First-principles data

Q: What does PBE0 give for ScNi2 (space group Fd-3m)?
A: The spin moment of Sc is 0.00 μB and the spin moment of Ni is 0.00 μB.